{"compound": "In2O3 in the amorphous state", "system": "In atom (bonded to 5 O at 2.07 to 2.26 Å), non-defective cell, melt-quench realization 1", "method": "LAK on r2SCAN geometries", "remark": "such values missed their lab check, which had only other elements; a learned potential made the glass", "¹¹⁵In NQCC (C_Q) [MHz]": 172}
{"compound": "layered hexagonal Al0.67Sc0.33N (layers constrained to be planar) doped with 6.25% Mg on the cation sublattice and charge-compensated by 2.08% vacancies on the N sublattice", "system": "stress-free, Al29Sc16Mg3N47 SQS supercell, one configuration", "method": "r2SCAN+rVV10", "Bader charge of Al (average) [e]": 2.50, "Bader charge of Sc (average) [e]": 1.87, "Bader charge of Mg (average) [e]": 1.68, "Bader charge of N (average) [e]": -2.29}
{"compound": "Si32C16O48H32 model of organosilicate glass (SiCOH) in which one bridge in four is CH2", "system": "one Kr atom, one cell's bottleneck, 10 Si/3 C/7 O ring, center 1.6 Å from nearest pristine-glass atom, min. contact 2.42 Å (Kr–H)", "method": "transition-state theory on r2SCAN+rVV10", "remark": "not checked against measurements; the glass is a bond-switching model; uncertain by an order of magnitude or more; a real film may be far more permeable", "log_10 of the 200 °C dilute-gas permeability through that cell, expressed in mol s⁻¹ m⁻¹ Pa⁻¹": -30.2, "log_10 of the 400 °C dilute-gas permeability through that cell, expressed in mol s⁻¹ m⁻¹ Pa⁻¹": -25.5}
{"compound": "gas-phase reaction Co(dmamp)2 → Co(dmamp) + dmamp", "system": "dmamp: 1-dimethylamino-2-methyl-2-propoxo", "method": "a collision-limit estimate on r2SCAN-D4//PBE0-D3(BJ)", "remark": "not checked against measurements", "log10 of an upper bound on the high-pressure rate constant in s⁻¹ at 200 °C": -28.4, "log10 of an upper bound on the high-pressure rate constant in s⁻¹ at 300 °C": -19.5, "log10 of an upper bound on the high-pressure rate constant in s⁻¹ at 400 °C": -13.2}
{"compound": "a-Ta2O5 with an OH site density of 4.7 sites/nm²", "system": "tetrakis(dimethylamido)hafnium adsorbed on a full inhibitor layer of (dimethylamino)trimethylsilane (bound by SiMe3(NMe2) + H* → SiC3H9* + C2H7N; 3.9 per nm²), 1.27 nm² surface unit cell", "method": "transition-state theory on r2SCAN+rVV10", "remark": "not checked against measurements; one patch of a glass that a learned potential made; the slab has a lower form; with estimated vibrations", "log10 of the first-order rate constant for molecular desorption in s⁻¹ at 150 °C": 12.2}
{"compound": "InGaZnO4 quenched into the amorphous state at 3 K ps⁻¹", "system": "In atom (bonded to 6 O; 3.93 Å from the defect) at interstitial H (charge +1; as a hydroxyl; nearest metals Ga at 2.3 Å, Ga at 2.4 Å, In at 2.6 Å, Ga at 3.0 Å and Ga at 3.0 Å)", "method": "r2SCAN meta-GGA", "remark": "not checked against measurements; a learned potential made the glass; without the cell's charged background, about 0.2 eV higher per unit of positive charge; with the core hole its sign may differ", "initial-state In 1s core-level shift (CLS) from the mean In binding energy in the defect-free film [eV]": 0.11, "initial-state chemical shift of the In 1s XPS binding energy from the same atom's defect-free value [eV]": 0.12}
{"compound": "cubic molybdenum", "space_group": "Im-3m, cubic", "system": "unsupported (100) film with a thickness of 1.1 nm, made, 7-atomic-layer-thick film", "method": "r2SCAN meta-GGA", "remark": "magnetic here, unlike the bulk, perhaps spuriously; functionals differ widely on its moments", "g(EF), electronic density of states per atom at the Fermi level [states/(eV atom)]": 0.771}
{"compound": "F on O's site in amorphous In-Ga-Zn oxide (In:Ga:Zn = 5:1:3)", "system": "at an O site originally bonded to Ga at 1.85 Å, Zn at 1.94 Å, Zn at 1.95 Å", "method": "r2SCAN meta-GGA", "remark": "a learned potential made the glass; not checked against measurements; one site in one model", "energy of the oxygen vacancy filling reaction with half a molecule of F2 (defect charge 0 unfilled and +1 filled, Fermi level at the conduction band minimum, negative if favoured) [eV]": -4.85, "energy of the oxygen vacancy filling reaction with half a molecule of F2 (defect charge +2 unfilled and +1 filled, Fermi level at the conduction band minimum, negative if favoured) [eV]": -4.33}